Q: What does optB86b-vdW on r²SCAN geometries give for vacancy-assisted Cu migration in Mo₃Al (Pm3̄n) (on Mo's site, paired with a vacancy of Mo, rich limits set by the pure elements or spontaneous vacancies, ignoring other compounds) (remark: the same calculation in r2SCAN missed its lab check; an upper bound; diffusion in real samples may be far faster)?
A: The activation energy of diffusion with equilibrium vacancies (Mo-rich) is 5.51 eV and the activation energy of diffusion with equilibrium vacancies (Al-rich) is 5.20 eV.

Task: estimate the RPBE//r²SCAN+rVV10 result for the etch reaction ZnCl2(s) + 2 H2O(g) → Zn(OH)2(g) + 2 HCl(g) of bulk ZnCl₂ crystal (Pna21) (remark: only r2SCAN+rVV10 has a lab check's verdict).
Answer: overall reaction energy per atom removed 2.29 eV

Task: estimate the HSE06 result for the Zn–O complex (Zn_{Si}–Oᵢ) in Si (silicon) (net spin 0 μB at charge 0 and 1 μB at charge -1, in a metastable form at charge 0).
Answer: transition level above valence band (0/-1) 0.73 eV and transition level below conduction band (0/-1) 0.42 eV

Task: estimate the r²SCAN+rVV10//rev-vdW-DF2 result for Al(CH₃)₂Cl(ads) → Al(CH₃)₂(ads) + Cl(ads) over Cp-precovered (3.0 per nm²) Al/Sc-terminated Al₃Sc(111) (2.03 nm² cell) (remark: the same calculation in rev-vdW-DF2 missed its lab check on clean surfaces' barriers; the surface itself rearranges; the saddle has no imaginary mode on a rigid slab; may include a further rebuilding of the surface).
Answer: activation barrier from the adsorbed reactant 0.32 eV

Task: estimate the rev-vdW-DF2//r²SCAN+rVV10 result for the reaction H2S(g) → SH* + H* (dissociative adsorption; SH goes to the Ga atom and H to the As atom) at two bonded surface atoms (bare Ga and bare As) on clean GaAs (110) (1.35 nm² cell) (remark: r2SCAN+rVV10 missed its lab check on barriers).
Answer: activation barrier (from the adsorbed state) 0.98 eV, transition-state energy (relative to the separated reactants) 0.24 eV and reverse barrier 1.01 eV

Task: estimate the rev-vdW-DF2 result for the band of the symmetric C-H stretch of CH2 bonded to C and Ir (one mode per cell) at the reacting site after the step ZnEt* → Zn* + Et* (earlier: ZnEt2 dissociates at its bond to Et) on Ir(111) with no preadsorbed species (1.0 nm² cell) (remark: such values missed their lab check in r2SCAN+rVV10; the product may have lower forms).
Answer: harmonic wavenumber 2917 cm-1

Task: estimate the DD-r²SCAN result for the Si–vacancy complex (SiHf–VO) in HfZrO₄ (HZO) (Pc) (on the O site with 2 Hf + 1 Zr neighbours at a mean 2.11 Å, net spin 0 μB at charge 0 and 1 μB at charge -1, in a metastable form at charge 0) (remark: one vibration describes it poorly; from an extrapolated curve; such barriers missed their lab check, and real ones can be far lower).
Answer: classical capture barrier from the configuration-coordinate curves (electron capture at charge 0) 0.03 eV

Q: What does r²SCAN give for an As_2O≡Ga• centre near the interface of Al₂O₃ on cation-terminated In₀.₅Ga₀.₅As(001) (0.5 Å into the In0.5Ga0.5As from interface 1, the upper cation-terminated (001) face of In0.5Ga0.5As against Al2O3, total charge 0, reaction: among the atoms of Ga• + HCl, a step that breaks As-In, In-O, O-Al and Cl-H and forms In-O, In-Cl, Ga-H and Al-O) (remark: one path at one site in one model; an end point may not be fully relaxed; the reactants have a lower arrangement; not checked against measurements)?
A: The reaction energy (final less initial state) is -0.42 eV.

Task: estimate the binary-encounter-Bethe (BEB) theory on G0W0 levels//ωB97X-D3(BJ) result for gaseous MoCl5(SMe) (name: pentachloro(methanethiolato)molybdenum) (remark: not checked against measurements; spin-contaminated).
Answer: total electron-impact ionization cross section at 70 eV 29.7 Å², total electron-impact ionization cross section at 100 eV 28.3 Å², total electron-impact ionization cross section at 200 eV 21.7 Å², total electron-impact ionization cross section at 500 eV 12.4 Å² and total electron-impact ionization cross section at 1000 eV 7.45 Å²

Task: estimate the rev-vdW-DF2 with HSE06 band edges result for Pt on the Y site (PtY) in YAl₃N₄ (Cm) (an ordered alloy, with the pure elements as reservoirs) (remark: not checked against measurements).
Answer: formation energy with Fermi level in mid gap 5.18 eV and most stable charge with Fermi level in mid gap 0.00 e

Q: What does HSE06 give for a vacant As site close to the coherent, pseudomorphic Al₀.₂₅Ga₀.₇₅As/GaAs(001) interface (0.7 Å into the GaAs from interface 1, at a site bonded to 4 Ga) (remark: one site in one model)?
A: The net spin moment (charge state +3) is 0.00 μB and the shortest distance across the vacancy, Ga-Ga (charge state +3) is 4.86 Å.

Task: estimate the HSE06-D3(BJ)//r²SCAN+rVV10 result for the reaction O-Sn(NMe2)3* + H2 → O-SnH(NMe2)2* + HNMe2 (co-reactant's ligand exchange; following O-H* + Sn(NMe2)4 → O-Sn(NMe2)3* + HNMe2; the grafted Sn is bonded to one O of the surface) on hydroxylated α-cristobalite SiO₂(101) (single silanols, 4.9 OH/nm²) (1.63 nm² cell) (remark: not checked against measurements).
Answer: adsorption energy before reaction (negative if bound) -0.11 eV, reaction energy (from the separated reactants to the separated products) -0.10 eV, reaction energy (from the separated reactants to the adsorbed products, before desorption) -0.60 eV and desorption energy of the gaseous product 0.49 eV

Task: estimate the RPBE//rev-vdW-DF2 result for SiH₂I₂* → SiHI₂* + H* over Si-terminated Mo₃Si(110) in the presence of 3.0 CO per nm² (1.35 nm² cell) (remark: not checked against measurements; it may split as it lands).
Answer: reaction energy (each species adsorbed separately) 0.02 eV

Task: estimate the r²SCAN+rVV10 result for the band of the bend of OH bonded to Ga and Hf (the lower in wavenumber of 2 such; one mode per cell) at the reacting site after the step O-HfCl3* + H2O → O-HfCl2(OH)* + HCl (earlier: HfCl4 binds at O-H and loses Cl as HCl) on amorphous InGaZnO₄ with 6.9 OH/nm² (1.2 nm² cell) (remark: such values missed their lab check in r2SCAN+rVV10; one small patch, and a learned potential made the glass; other bonds also changed, which the equation doesn't show; the product may have lower forms).
Answer: harmonic wavenumber 695 cm-1 and harmonic wavenumber with D in place of H 509 cm-1

Q: What does HSE06 give for Os on Al's site in α-Al2O3 (R-3c) (charge 0, spin 1/2, about C3 symmetry, nucleus: Al with 6 O at 1.84 to 2.03 Å, 2.69 Å from the atom with the most spin) (remark: the isotropic part lacks core polarization)?
A: The principal ²⁷Al hyperfine value (smallest in size) is -0.42 MHz, the principal ²⁷Al hyperfine value (middle in size) is -2.71 MHz and the principal ²⁷Al hyperfine value (largest in size) is -2.71 MHz.

Task: estimate the HSE06 on r²SCAN geometries result for a Zn atom (bonded to 4 O; 2.22 Å from the defect) at interstitial H (charge +1; as a hydroxyl; nearest metals Zn at 2.2 Å, Zn at 2.4 Å, Zn at 2.5 Å, Zn at 2.6 Å and Zn at 3.0 Å) in amorphous indium zinc oxide with an atomic In:Zn ratio of 1:5 (remark: such values missed their lab check; a learned potential made the glass; includes a lasting rearrangement of the glass).
Answer: quadrupole coupling C_Q of ⁶⁷Zn -22.8 MHz

Q: What does LAK on r²SCAN geometries give for an In atom (bonded to 5 O and 1 H; to 5 O without the defect; 2.00 Å from the defect) at interstitial H (charge -1; as H on metal; nearest metals In at 1.8 Å, In at 2.0 Å, Zn at 2.5 Å, Zn at 2.7 Å and In at 2.9 Å) in a-InGaZnO (In:Ga:Zn = 5:1:3) (remark: such values missed their lab check, which had only other elements; a learned potential made the glass; usually not the lowest form at this charge)?
A: The quadrupole coupling C_Q of ¹¹⁵In is 192 MHz.

Task: estimate the ωB97M-V/SMD//B3LYP-D4 result for the reaction of HF with Hf(OH)₃–OHf(OH)₃ (model compound for HfO₂) that cleaves the Hf–O linkage in aqueous solution (1 further explicit water, etchant at 1 mol/L, a path on which the metal first binds the new group) (remark: this method missed its lab check; the metal has fewer neighbors than in many solids, so may react far more easily than its film; the metal may hold too few waters; ωB97M-V's barriers on metals are below measured ones; forms with a further bridge, which can be much lower, were left out).
Answer: gas-phase electronic part of the Gibbs energy barrier at 25 °C 31.9 kJ/mol, continuum solvation part of the Gibbs energy barrier at 25 °C 34.9 kJ/mol, zero-point part of the Gibbs energy barrier at 25 °C -1.5 kJ/mol, thermal enthalpy part of the Gibbs energy barrier at 25 °C -3.5 kJ/mol and entropic (-TΔS) part of the Gibbs energy barrier at 25 °C 6.4 kJ/mol

Q: What does PBEsol give for SrO:Ba (rock salt, 8 Ba_Sr in 16 f.u.) (one quasi-random cell, stress-free, space group P1, pseudocubic axes a ≤ b ≤ c) (remark: the same calculation in PBEsol on the r2SCAN+rVV10 structure missed its lab check)?
A: The optical permittivity along a is 4.11, the optical permittivity along b is 4.11 and the optical permittivity along c is 4.11.

Task: estimate the PBE0-D3(BJ)/SMD//B3LYP-D4 result for the reaction of H₃PO₄ with SiF₃–OSi(OH)₃ (model compound for SiO₂) that cleaves the Si–O linkage in aqueous solution (4 further explicit waters, etchant at 1 mol/L, associative path) (remark: this method missed its lab check; the vibrations don't confirm a saddle).
Answer: Gibbs energy of the fifth transition state relative to the separated reactants (Si-O breaks, 25 °C) 42.1 kJ/mol

Task: estimate the r²SCAN+rVV10 result for the reaction SiH2Cl2(g) + NH2* → NH(SiH2Cl)* + HCl(g) (exchange with a surface group; the two bonds swap partners) at a surface Al atom on otherwise adsorbate-free AlN(101̄0) (a neighbouring N bears H, 1.23 nm² cell) (remark: the reference surface relaxed to a lower form; the surface rearranged as it relaxed).
Answer: length of the new Si-N bond in the product 1.67 Å

Q: What does r²SCAN give for a Zn atom (bonded to 4 O and 1 H; to 4 O without the defect; 1.72 Å from the defect) at interstitial H (charge -1; as H on metal; nearest metals Zn at 1.6 Å, Zn at 1.7 Å, In at 3.1 Å, In at 3.4 Å and Zn at 3.4 Å) in a-InGaZnO (In:Ga:Zn = 5:1:6) (remark: not checked against measurements; a learned potential made the glass; usually not the lowest form at this charge; includes a lasting rearrangement of the glass; without the cell's charged background, about 0.2 eV higher per unit of positive charge; with the core hole its sign may differ)?
A: The initial-state Zn 1s binding-energy shift (relative to its element's mean in the defect-free film) is 0.17 eV and the initial-state Zn 1s binding-energy shift (relative to the same atom without the defect) is -0.05 eV.

Q: What does PW6B95-D3(BJ)//ωB97X-D3(BJ) give for the gas-phase abstraction Si(CH3)3(N(CH3)2) + O → Si(CH3)3(N(CH2)(CH3)) + OH?
A: The reaction enthalpy at 298 K is -54.4 kJ/mol.

Task: estimate the HSE06 result for a regular C-C bond with added N near the interface of SiO₂ on the polar faces of 4H-SiC (model 4) (1.1 Å into the 4H-SiC from interface 1, the Si face, (0001), of 4H-SiC against SiO2) (remark: one site in one model; the passivant doesn't stay bonded at the defect; the defect moves or rebonds away from this site).
Answer: net spin moment (charge state +1) 0.00 μB, length of the N atom's shortest bond, to Si (charge state +1) 1.742 Å and intrinsic atomic orbital (IAO) charge of the N atom (charge state +1) -1.09 e